First-principles data

- GeSi3C3Sn (No. 156), point defect Al_Ge, substitution level 1/4: GGA-PBEsol substitutional energy 0.04 eV
- SnSi4C5 (No. 156), point defect N_C (site 3 of 5), substitution level 1/15: MACE-MPA-0 (machine-learned potential) substitutional energy -0.84 eV
- alpha-Sr2VO4 (I4/mmm), (001) surface, 6.3 Å film: GGA-PBEsol γ_surf 0.68 J/m2
- α-Ga2O3(0001) (No. 167), film thickness 9.1 Å: HSE06@PBE calculated minimum vertical band gap 4.354 eV [experiment: bulk Ga2O3 (corundum, R-3c): smallest direct gap 5.32 eV]
- MgZn2-type LuOs2: MS2 (remark: doubtful: it includes the strain energy of another functional's geometry) formation energy from the elements -0.30 eV per atom
- ThOs2B2 (Fddd): r²SCAN density of states within about 0.4 eV of the Fermi energy 0.307 states/eV per atom
- wurtzite GaP(10-10) (No. 186), film thickness 13.3 Å: GGA-PBE CBM depth below vacuum 3.87 eV [experiment: GaP (F-43m): electron affinity 3.75 eV]
- MgCdI4 (No. 11): PBE0 calculated energy gap 4.22 eV
- Cu2FeGeS4 (No. 42), point defect In_Fe, substitution level 1/4: rSCAN (remark: doubtful: the moment doesn't fit the electron count, so bands are partly filled on this k-mesh) net magnetic moment of the simulation cell (spin only) 3.742 μ_B, largest local spin magnetic moment μ_spin 3.300 μ_B
- Nb4SiCN2 (No. 139): PET-MAD-S 1.6 (machine-learned potential) (remark: doubtful: the cell and its end members may not have kept one structure) mixing enthalpy with respect to P4/mmm Nb2CN and P4/mmm Nb2SiN 54.71 meV per atom
- Pt5NiGe3Si(010) (No. 38), film thickness 5.2 Å: GGA-PBE electron work function 5.06 eV
- MoB (No. 141): GGA-PBEsol length of lattice vector a 3.104 Å, lattice parameter c 16.90 Å, theoretical density 8.711 g/cm^3, average nearest-neighbor distance ⟨d_NN⟩ 2.084 Å, closest atom–atom distance 1.864 Å [experiment: a = 3.11 Å (MoB type), density 8.77 g/cm³ (α, tetragonal, theoretical density)]
- Sn4TeS3Se4 (No. 156), nanosheet, 2L: r²SCAN+D3(BJ) harmonic average of the effective mass of holes over crystal directions 0.435 m_e
- Ga3In2Sb5 (No. 160), point defect Ge_Sb (site 5 of 5), 20% Ge substitution: GGA-PBEsol length of lattice vector a 4.345 Å, lattice parameter c 54.28 Å, doped-site bond distance d_avg, averaged over the 4 nearest neighbours 2.575 Å, ΔV/V (per-atom volumes) -4.475 %
- HfZr2Se6 (No. 12): PBE+D3(BJ) average volume per atom 24.3 Å³ per atom
- Ti8C5 (No. 166), point defect B_i^{0}, supercell size: 26 atoms: GGA-PBE largest displacement of a host atom 0.077 Å